DFT results

the aqueous cleavage of the Si-N bond of SiCl(OH)2-NHSiH3 (a cluster model of nitride with leftover Cl) by H2PO4⁻, 3 further explicit waters, etchant at 1 mol/L, associative path
functional: ωB97M-V/SMD//B3LYP-D4
remark: this method missed its lab check
ΔG(separated reactants → product complex) at 25 °C: -21.9 kJ mol⁻¹

Ge–Si bond oxidation reaction between Ge(OH)3-SiH3 (cluster representation of SiGe) and the aqueous H2O2/HCl system, 3 further explicit waters, etchant at 1 mol/L, its parts already together, multistep oxidation
functional: r²SCAN-D4/SMD//B3LYP-D4
remark: this method missed its lab check
ΔG(separated reactants → product complex) at 25 °C: -435.0 kJ mol⁻¹

aqueous cleavage of the Si-Si bond of SiH(OSiH3)2-SiH3 (a cluster model of silicon's native oxide) by F⁻ with NH4⁺, 3 further explicit waters, etchant at 1 mol/L, its parts already together, associative path
functional: LC-ωPBE-D3(BJ)/SMD//B3LYP-D4
remark: this method missed its lab check
ΔG(separated reactants → product complex) at 25 °C: -79.5 kJ mol⁻¹

aqueous Sn-O scission with HF2⁻ as the etching species (Sn(OH)3-OSn(OH)3 cluster for SnO2), 2 further explicit waters, etchant at 1 mol/L, a path on which the metal first binds the new group
functional: PBE0-D3(BJ)/SMD//B3LYP-D4
remark: this method missed its lab check; includes the metal's uptake of water; the metal may hold too few waters; forms with a further bridge, which can be much lower, were left out
ΔG(separated reactants → product complex) at 25 °C: -86.9 kJ mol⁻¹

the aqueous cleavage of the Ge-O bond of Ge(GeH3)(OH)2-OGeH3 (a cluster model of germanium's native oxide) by HF, 3 further explicit waters, etchant at 1 mol/L, associative path
functional: r²SCAN-D4/SMD//B3LYP-D4
remark: this method missed its lab check
ΔG(separated reactants → product complex) at 25 °C: 9.7 kJ mol⁻¹

reaction of SiF3-N(SiH3)2 (cluster model of silicon nitride) with H2O2 in water that cleaves the Si-N bond of the cluster while leaving the O-O bond of H2O2 intact, 3 further explicit waters, etchant at 1 mol/L, associative path
functional: PBE0-D3(BJ)/SMD//B3LYP-D4
remark: this method missed its lab check
ΔG(separated reactants → product complex) at 25 °C: 3.8 kJ mol⁻¹

the aqueous cleavage of the Si-Sb bond of SiF3-SbH2 (a cluster model of antimony-doped silicon) by HF, 3 further explicit waters, etchant at 1 mol/L, associative path
functional: LC-ωPBE-D3(BJ)/SMD//B3LYP-D4
remark: this method missed its lab check
ΔG(separated reactants → product complex) at 25 °C: -69.8 kJ mol⁻¹

aqueous Hf-O scission with HF2⁻ as the etching species (Hf(OH)3-OHf(OH)3 cluster for HfO2), 6 further explicit waters, etchant at 1 mol/L, a path on which the metal first binds the new group
functional: PBE0-D3(BJ)/SMD//B3LYP-D4
remark: this method missed its lab check; includes the metal's uptake of water; the metal may hold too few waters; forms with a further bridge, which can be much lower, were left out
ΔG(separated reactants → product complex) at 25 °C: -145.4 kJ mol⁻¹

aqueous In-P scission with OH⁻ as the etching species (InCl2(H2O)-PH2 cluster for InP), 3 further explicit waters, etchant at 1 mol/L, hydrolysis
functional: PBE0-D3(BJ)/SMD//B3LYP-D4
remark: this method missed its lab check; includes the metal's uptake of water; the metal may hold too few waters
ΔG(separated reactants → product complex) at 25 °C: 1.1 kJ mol⁻¹

aqueous Si-Ge scission with HF2⁻ as the etching species (SiF3-Ge(SiH3)3 cluster for SiGe), 3 further explicit waters, etchant at 1 mol/L, associative path
functional: r²SCAN-D4/SMD//B3LYP-D4
remark: this method missed its lab check
ΔG(separated reactants → product complex) at 25 °C: -128.6 kJ mol⁻¹

Si–N bond cleavage in the silicon nitride cluster model Si(NHSiH3)2(NH2)-NHSiH3 by HF with H3PO4 in aqueous solution, 3 further explicit waters, etchant at 1 mol/L, its parts already together, associative path
functional: LC-ωPBE-D3(BJ)/SMD//B3LYP-D4
remark: this method missed its lab check
ΔG(separated reactants → product complex) at 25 °C: -89.7 kJ mol⁻¹

the aqueous cleavage of the Si-N bond of SiCl(OH)2-NHSiH3 (a cluster model of nitride with leftover Cl) by OH⁻ with N(CH3)4⁺, 3 further explicit waters, etchant at 1 mol/L, its parts already together, associative path
functional: PBE0-D3(BJ)/SMD//B3LYP-D4
remark: this method missed its lab check
ΔG(separated reactants → product complex) at 25 °C: -60.2 kJ mol⁻¹

the aqueous cleavage of the Al-O bond of Al(OH)2(H2O)-OSi(OH)3 (a cluster model of a silicate of Al) by two HF, 3 further explicit waters, etchant at 1 mol/L, its parts already together, a path on which the metal first binds the new group
functional: r²SCAN-D4/SMD//B3LYP-D4
remark: this method missed its lab check; includes the metal's uptake of water; the metal may hold too few waters; forms with a further bridge, which can be much lower, were left out
ΔG(separated reactants → product complex) at 25 °C: -89.9 kJ mol⁻¹

aqueous In-O scission with HF2⁻ as the etching species (In(OH)F(H2O)-OIn(OH)2(H2O) cluster for In2O3), 3 further explicit waters, etchant at 1 mol/L, a path on which the metal first binds the new group
functional: PBE0-D3(BJ)/SMD//B3LYP-D4
remark: this method missed its lab check; includes the metal's uptake of water; the metal may hold too few waters; forms with a further bridge, which can be much lower, were left out
ΔG(separated reactants → product complex) at 25 °C: -46.9 kJ mol⁻¹

aqueous-phase scission of the zirconium–oxygen bond in Zr(OH)3-OZr(OH)3 (a molecular model for ZrO2) by HF, no further explicit waters, etchant at 1 mol/L, a path on which the metal first binds the new group
functional: PBE0-D3(BJ)/SMD//B3LYP-D4
remark: this method missed its lab check; includes the metal's uptake of water; the metal may hold too few waters; forms with a further bridge, which can be much lower, were left out
ΔG(separated reactants → product complex) at 25 °C: -24.7 kJ mol⁻¹

reaction of InCl2(H2O)–NHIn(OH)2(H2O) (model compound for InN) with HF and the H3O⁺ ion that cleaves the In–N linkage in water, 3 further explicit waters, etchant at 1 mol/L, its parts already together, a path on which the metal first binds the new group
functional: ωB97M-V/SMD//B3LYP-D4
remark: this method missed its lab check; a structure keeps a stray imaginary mode; includes the metal's uptake of water; the metal may hold too few waters; forms with a further bridge, which can be much lower, were left out
ΔG(separated reactants → product complex) at 25 °C: -142.1 kJ mol⁻¹

aqueous In-N scission with HF2⁻ as the etching species (In(OH)2(H2O)-NHIn(OH)2(H2O) cluster for InN), 3 further explicit waters, etchant at 1 mol/L, a path on which the metal first binds the new group
functional: ωB97M-V/SMD//B3LYP-D4
remark: this method missed its lab check; includes the metal's uptake of water; the metal may hold too few waters; forms with a further bridge, which can be much lower, were left out
ΔG(separated reactants → product complex) at 25 °C: -74.2 kJ mol⁻¹

aqueous Si-Ge scission with OH⁻ as the etching species (SiF3-Ge(SiH3)3 cluster for SiGe), 3 further explicit waters, etchant at 1 mol/L, associative path
functional: PBE0-D3(BJ)/SMD//B3LYP-D4
remark: this method missed its lab check
ΔG(separated reactants → product complex) at 25 °C: -131.3 kJ mol⁻¹

the aqueous oxidation of the Si-Ge bond of SiH2(OH)-GeH3 (a cluster model of SiGe) by H2O2 with F⁻, 3 further explicit waters, etchant at 1 mol/L, its parts already together, multistep oxidation
functional: ωB97M-V/C-PCM//B3LYP-D4
remark: this method missed its lab check
ΔG(separated reactants → product complex) at 25 °C: -444.1 kJ mol⁻¹